Calculated properties

With r²SCAN on HSE06 geometries, we obtain for the complex formed by an yttrium-for-aluminum substitution and a silicon-for-aluminum substitution in w-aluminum nitride (charge 0, spin 1/2, about C1 symmetry, nucleus: Al with 4 N at 1.86 to 1.96 Å, 2.97 Å from the atom with the most spin) (remark: the isotropic part lacks core polarization) an a_iso(²⁷Al) of 8.75 MHz and an axial part b of the aluminum-27 hyperfine interaction (A∥ = A_iso + 2b) of 6.88 MHz.